First-principles data

crystal & system & theory & remark & thermodynamic threshold (T = 0 K) [eV] \\
\hline
H-atom loss on electron ionization of gaseous GaH2F (products: GaHF⁺ + H + 2 e⁻) & - & B2GP-PLYP-D3(BJ)//ωB97X-D3(BJ) & not checked against measurements & 11.18 \\
the gas-phase dissociative electron attachment e⁻ + GaMe(dmae) → Ga(dmae) + CH3⁻ & dmae: 2-dimethylaminoethoxo & B2GP-PLYP-D3(BJ)//ωB97X-D3(BJ) & not checked against measurements & 1.09 \\
dissociative ionization of gaseous SiH3(OCH2CF3) by electron impact to give SiH3, rearranged OCH2CF3⁺ and 2 outgoing electrons & - & PBE0-D3(BJ)//ωB97X-D3(BJ) & not checked against measurements & 12.42 \\
fragmentation of an isolated Ru(CO)4(PH3) molecule into Ru(CO)3(PH3)⁻ and CO upon electron attachment & - & B2GP-PLYP-D3(BJ)//ωB97X-D3(BJ) & not checked against measurements & -0.07 \\
gas-phase DEA reaction GeCl3I + e⁻ → GeCl3 + I⁻ & - & CCSD(T)//ωB97X-D3(BJ) & not checked against measurements & -0.40 \\
H-atom loss on electron ionization of gaseous RuH(PF3)3 (products: Ru(PF3)3⁺ + H + 2 e⁻) & - & B2GP-PLYP-D3(BJ)//ωB97X-D3(BJ) & not checked against measurements & 10.25 \\
gas-phase dissociative ionization e⁻ + Ti(vinyl)Cl3 → TiCl3⁺ + C2H3 + 2 e⁻ & - & B2GP-PLYP-D3(BJ)//ωB97X-D3(BJ) & not checked against measurements & 11.49 \\
the gas-phase dissociative electron attachment e⁻ + Al(vinyl)Cl2 → AlCl2 + C2H3⁻ & - & r²SCAN-D4//ωB97X-D3(BJ) & not checked against measurements & 3.16 \\
H⁻ formation from gaseous InH3(C2H4) by electron-induced ion-pair dissociation, leaving InH2(C2H4)⁺ & - & PBE0-D3(BJ)//ωB97X-D3(BJ) & not checked against measurements & 8.41 \\
gas-phase ion-pair formation e⁻ + OiPr → MeCHO⁺ + CH3⁻ + e⁻ & parent molecule: isopropoxyl radical & r²SCAN-D4//ωB97X-D3(BJ) & not checked against measurements & 10.26 \\
gas-phase dissociative electron attachment e⁻ + CHCl=CHCl → CHClCH⁻ (as loosely held pieces) + Cl & parent molecule: (Z)-1,2-dichloroethylene & PBE0-D3(BJ)//ωB97X-D3(BJ) & not checked against measurements & 1.15 \\
gas-phase dissociative electron attachment e⁻ + Hmmp → mmp + H⁻ & parent molecule: 1-methoxy-2-methyl-2-propanol, mmp: 1-methoxy-2-methyl-2-propoxyl radical & CCSD(T)//ωB97X-D3(BJ) & not checked against measurements & 3.85 \\
gas-phase ion-pair formation e⁻ + GeCl3(SMe) → GeCl3⁻ + SMe⁺ + e⁻ & - & PBE0-D3(BJ)//ωB97X-D3(BJ) & not checked against measurements & 8.35 \\
gas-phase dissociative electron attachment e⁻ + ZnMe(CH2Ph) → Zn(CH2Ph)⁻ + CH3 & - & r²SCAN-D4//ωB97X-D3(BJ) & not checked against measurements & 1.52 \\
the gas-phase dissociative ionization e⁻ + CuI2 → CuI⁺ + I + 2 e⁻ & - & B2GP-PLYP-D3(BJ)//ωB97X-D3(BJ) & not checked against measurements; the double hybrid and the other functionals disagree; includes a large, rough spin-orbit shift & 9.49 \\
LiF⁻ production from (LiF)2(g) by electron attachment with loss of neutral LiF & - & PBE0-D3(BJ)//ωB97X-D3(BJ) & not checked against measurements & 2.11 \\
Cl⁻ formation from gaseous CHFClI by electron-induced ion-pair dissociation, leaving CHFI⁺ & - & r²SCAN-D4//ωB97X-D3(BJ) & not checked against measurements & 7.89 \\
gas-phase dissociative electron attachment e⁻ + GeMe(OMe) → Ge(OMe) + CH3⁻ & - & B2GP-PLYP-D3(BJ)//ωB97X-D3(BJ) & not checked against measurements & 2.80 \\
the gas-phase dissociative electron attachment e⁻ + SnFCl → SnCl + F⁻ & - & CCSD(T)//ωB97X-D3(BJ) & not checked against measurements & 1.77 \\
NH2⁺ + GeF(NH2) + 2e⁻ fragmentation channel of gas-phase GeF(NH2)2 under electron impact & - & B2GP-PLYP-D3(BJ)//ωB97X-D3(BJ) & not checked against measurements & 12.44 \\
gas-phase dissociative ionization e⁻ + mmp → Me2CO + CH2OMe⁺ + 2 e⁻ & parent molecule: 1-methoxy-2-methyl-2-propoxyl radical & PBE0-D3(BJ)//ωB97X-D3(BJ) & not checked against measurements & 7.15 \\
gas-phase ion-pair formation e⁻ + W(NtBu)(NMe2) → W(NtBu)⁺ + NMe2⁻ + e⁻ & - & r²SCAN-D4//ωB97X-D3(BJ) & not checked against measurements; a ground state's spin is unsure & 9.48 \\
the gas-phase dissociative ionization e⁻ + InMe2(SiH3) → InMe2⁺ + SiH3 + 2 e⁻ & - & r²SCAN-D4//ωB97X-D3(BJ) & not checked against measurements & 8.36 \\
gas-phase dissociative ionization e⁻ + FeMe → Fe + CH3⁺ + 2 e⁻ & - & PBE0-D3(BJ)//ωB97X-D3(BJ) & not checked against measurements & 11.92 \\
the gas-phase dissociative ionization e⁻ + Mo(CO)4(N2) → Mo(CO)4 + N2⁺ + 2 e⁻ & - & r²SCAN-D4//ωB97X-D3(BJ) & not checked against measurements & 16.49 \\
gas-phase ion-pair process e⁻ + SnCl2(OH)2 → SnCl2(OH)⁺ + OH⁻ + e⁻ & - & ωB97M-V//ωB97X-D3(BJ) & not checked against measurements & 10.42 \\
appearance of Cu⁺ from gas-phase CuF under electron impact (co-products: F + 2 e⁻) & - & r²SCAN-D4//ωB97X-D3(BJ) & not checked against measurements & 12.46 \\
gas-phase dissociative electron attachment e⁻ + GaMe2(OH2) → GaMe(OH2)⁻ (as loosely held pieces) + CH3 & - & r²SCAN-D4//ωB97X-D3(BJ) & not checked against measurements & 1.33 \\
gas-phase dissociative electron attachment e⁻ + IrCp(CO)(PF3) → IrCp(CO) + PF3⁻ & - & r²SCAN-D4//ωB97X-D3(BJ) & not checked against measurements; a ground state's spin is unsure & 3.17 \\
Cl-atom loss on electron ionization of gaseous SnOCl (products: SnO⁺ + Cl + 2 e⁻) & - & PBE0-D3(BJ)//ωB97X-D3(BJ) & not checked against measurements & 11.52 \\
gas-phase dissociative ionization e⁻ + MoMe(CO) → Mo(CO) + CH3⁺ + 2 e⁻ & - & PBE0-D3(BJ)//ωB97X-D3(BJ) & not checked against measurements & 12.53 \\
gas-phase dissociative ionization e⁻ + Sb(vinyl)Cl2 → Sb(vinyl)Cl + Cl⁺ + 2 e⁻ & - & B2GP-PLYP-D3(BJ)//ωB97X-D3(BJ) & not checked against measurements & 16.22 \\